harmonic transition-state theory on r2SCAN+rVV10//rev-vdW-DF2 run on the reaction Rh(CH2CHCH)(CO)2* → Rh(CO)2* + CH2CHCH* on Rh(211) (remark: the same calculation in rev-vdW-DF2 missed its lab check on barriers; the slab's lower magnetic state isn't used) finished: log10 of the forward rate constant in s⁻¹ (200 °C) = 10.5, log10 of the forward rate constant in s⁻¹ (300 °C) = 11.0, log10 of the forward rate constant in s⁻¹ (400 °C) = 11.3, log10 of the backward rate constant in s⁻¹ (300 °C, per site at unit coverages) = 9.7